Calculated properties

Within r2SCAN + spin-orbit coupling, orthorhombic BCs₂HO₂ (space group Cmc2₁) is found to have a spin splitting ΔEVB of 2 meV and a spin splitting ΔCB of 3 meV.
monoclinic strontium magnesium tin chloride SrMgSn₂Cl₈ (space group P2/m) was studied in r2SCAN + spin-orbit coupling, where its spin splitting ΔEVB equals 0.00 meV, its valence-band linear Rashba/Dresselhaus spin-splitting coefficient equals 0.00 eV Å, its spin splitting ΔCB equals 0.00 meV and its spin-splitting strength α in the conduction band equals 0.00 eV Å.
rhombohedral LaPSSr (space group R3m) was studied in r2SCAN + spin-orbit coupling, where its spin splitting ΔEVB equals 0.00 meV, its spin splitting ΔCB equals 0.00 meV and its spin-splitting strength α in the conduction band equals 0.09 eV Å.
triclinic C₂₀H₃₆NiS₈ (space group P1̄) was studied in r2SCAN + spin-orbit coupling, where its spin splitting ΔEVB equals 0.00 meV, its valence-band linear Rashba/Dresselhaus spin-splitting coefficient equals 0.00 eV Å, its spin splitting ΔCB equals 0.00 meV and its spin-splitting strength α in the conduction band equals 0.00 eV Å.
Within r2SCAN + spin-orbit coupling, monoclinic thallium mercury indium chloride TlHgInCl₂ (space group P2₁/m) is found to have a spin splitting ΔEVB of 0.00 meV, a valence-band linear Rashba/Dresselhaus spin-splitting coefficient of 0.00 eV Å, a spin splitting ΔCB of 0.00 meV and a spin-splitting strength α in the conduction band of 0.00 eV Å.
Within r2SCAN + spin-orbit coupling, rhombohedral cesium rubidium silver antimonide Cs₂RbAg₃Sb₂ (space group R3̄m) is found to have a spin splitting ΔEVB of 0.00 meV, a valence-band linear Rashba/Dresselhaus spin-splitting coefficient of 0.00 eV Å, a spin splitting ΔCB of 0.00 meV and a spin-splitting strength α in the conduction band of 0.00 eV Å.
Within r2SCAN + spin-orbit coupling, BaCa2Te3 (space group P-3m1) is found to have a spin splitting ΔEVB of 0.00 meV, a valence-band linear Rashba/Dresselhaus spin-splitting coefficient of 0.00 eV Å, a spin splitting ΔCB of 0.00 meV and a spin-splitting strength α in the conduction band of 0.00 eV Å.
Within r2SCAN + spin-orbit coupling, C6H10O6 (space group C2) is found to have a spin splitting ΔEVB of 0.00 meV and a spin splitting ΔCB of 1 meV.
Within r2SCAN + spin-orbit coupling, tetragonal zinc beryllium oxide ZnBeO₂ (space group I4̄2d) is found to have a spin splitting ΔEVB of 0.00 meV and a spin splitting ΔCB of 0.00 meV.
Within r2SCAN + spin-orbit coupling, trigonal strontium zinc oxide (space group P3₁21) is found to have a spin splitting ΔEVB of 25 meV, a valence-band linear Rashba/Dresselhaus spin-splitting coefficient of 0.22 eV Å and a spin splitting ΔCB of 0.00 meV.
Within r2SCAN + spin-orbit coupling, monoclinic K₂Se₃Si (space group C2/m) is found to have a spin splitting ΔEVB of 0.00 meV, a valence-band linear Rashba/Dresselhaus spin-splitting coefficient of 0.00 eV Å, a spin splitting ΔCB of 0.00 meV and a spin-splitting strength α in the conduction band of 0.00 eV Å.
Within r2SCAN + spin-orbit coupling, monoclinic gallium rhodium fluoride GaRhF₆ (space group C2/m) is found to have a spin splitting ΔEVB of 0.00 meV, a valence-band linear Rashba/Dresselhaus spin-splitting coefficient of 0.00 eV Å, a spin splitting ΔCB of 0.00 meV and a spin-splitting strength α in the conduction band of 0.00 eV Å.
C10H14Cu2I2N4Se2 (space group P21/c) was studied in r2SCAN + spin-orbit coupling, where its spin splitting ΔEVB equals 0.00 meV, its valence-band linear Rashba/Dresselhaus spin-splitting coefficient equals 0.00 eV Å, its spin splitting ΔCB equals 0.00 meV and its spin-splitting strength α in the conduction band equals 0.00 eV Å.
Within r2SCAN + spin-orbit coupling, Ca4Nb2O9 (space group P-1) is found to have a spin splitting ΔEVB of 0.00 meV, a valence-band linear Rashba/Dresselhaus spin-splitting coefficient of 0.00 eV Å, a spin splitting ΔCB of 0.00 meV and a spin-splitting strength α in the conduction band of 0.00 eV Å.
Within r2SCAN + spin-orbit coupling, Cs3GaO3 (space group C2/m) is found to have a spin splitting ΔEVB of 0.00 meV, a valence-band linear Rashba/Dresselhaus spin-splitting coefficient of 0.00 eV Å, a spin splitting ΔCB of 0.00 meV and a spin-splitting strength α in the conduction band of 0.00 eV Å.
Within r2SCAN + spin-orbit coupling, trigonal BiFO₂Pb (space group P3m1) is found to have a spin splitting ΔEVB of 0.00 meV, a spin splitting ΔCB of 48 meV and a spin-splitting strength α in the conduction band of 0.50 eV Å.